Compound & Case & Theory & Result \\
\hline
[As(H$_3$SiO$_4$)$_2$(OH)] in aqueous solution & trigonal pyramidal, singlet, ligand bound by 2 O, protonated at O ×6; ligand, in any protonation state: silicate & B3LYP-D4/C-PCM with no outer waters & O–H bond length of the H with the most positive partial charge 0.969 Å; zero point energy E$_{ZP}$ 286.1 kJ/mol; co-ordination number of the arsenic centre 3 \\
[As(H$_2$SiO$_4$)(OH)$_2$]− in water & trigonal pyramidal, singlet, ligand bound by 1 O, protonated at O ×2; ligand, in any protonation state: silicate & B3LYP-D4/C-PCM with no outer waters & O–H bond length of the H with the most positive partial charge 0.968 Å; zero point energy E$_{ZP}$ 164.5 kJ/mol; co-ordination number of the arsenic centre 3 \\
aqueous [Mg(NO3)(OH)(H2O)4] & octahedral, singlet, ligand bound by 1 O; ligand, in any protonation state: nitrate & B3LYP-D4/C-PCM with no outer waters & O–H bond length of the H with the most positive partial charge 0.970 Å; zero point energy E$_{ZP}$ 327.1 kJ/mol; co-ordination number of the magnesium centre 6 \\
[Ce(C$_4$H$_5$O$_6$)(H$_2$O)$_6$]2+ in water & square antiprismatic, doublet, ligand bound by 1 alcohol OH and 1 carboxyl O, protonated at alcohol O, carboxyl O and coordinated alcohol O; ligand, in any protonation state: L-tartrate & B3LYP-D4/C-PCM with no outer waters & O–H bond length of the H with the most positive partial charge 0.970 Å; zero point energy E$_{ZP}$ 643.7 kJ/mol; co-ordination number of the cerium centre 8 \\